compound & case & theory & remark & base-10 logarithm of the uptake rate on Mo(110) relative to SiO₂ at 150 °C & base-10 logarithm of the uptake rate on Mo(110) relative to SiO₂ at 250 °C & base-10 logarithm of the uptake rate on Mo(110) relative to SiO₂ at 350 °C \\
\hline
bare Mo(110) as against amorphous SiO₂ with 4.1 × 10¹⁴ OH/cm² & initial uptake of GaCl3 with no inhibitor, precursor at 10 Pa & transition-state theory on rev-vdW-DF2//r2SCAN+rVV10 (no better than guessing on published processes) & this method missed its lab check on sticking probabilities; first steps on ideal surfaces, not a film's selectivity; one patch of a glass that a learned potential made; the slab has a lower form; this approach missed its lab check on selectivity; uptake on Mo(110) may be too high & 1.0 & 1.5 & 2.0 \\